Computed values

With DFT (PBEsol), we obtain for Cd5S2SeTe2 (R3m) (-1.5% axial strain in the [0001] direction) a frequency of the lowest Γ-point optical mode (negative values denote imaginary frequencies) of 20.03 cm⁻¹. With PET-OMat-S (machine-learned potential), we obtain for BaCaMn2O6 (P4/mmm) (remark: not the ground state) a frequency of the lowest Γ-point optical mode (negative values denote imaginary frequencies) of -104.4 cm⁻¹. With PBE+D3(BJ), we obtain for rhombohedral Sb (R-3m) (P = 3 GPa) a frequency of the lowest Γ-point optical mode (negative values denote imaginary frequencies) of 83.85 cm⁻¹. Calculations on a free-standing 2D crystal of AlP with PET-OMat-S (machine-learned potential) yield a frequency of the lowest Γ-point optical mode (negative values denote imaginary frequencies) of 85.71 cm⁻¹. With PET-OMat-S (machine-learned potential), we obtain for ordered GaAs0.5Sb0.5 (P3m1) a frequency of the lowest Γ-point optical mode (negative values denote imaginary frequencies) of 45.05 cm⁻¹. With MACE-MPA-0+D3(BJ) (machine-learned potential), we obtain for In8Te2Se5S (Pm) a frequency of the lowest Γ-point optical mode (negative values denote imaginary frequencies) of 15.51 cm⁻¹. With rev-vdW-DF2, we obtain for h-BN a frequency of the lowest Γ-point optical mode (negative values denote imaginary frequencies) of 36.01 cm⁻¹. With DFT (PBEsol), we obtain for Hg3Sb (Pmmm) a frequency of the lowest Γ-point optical mode (negative values denote imaginary frequencies) of -35.31 cm⁻¹.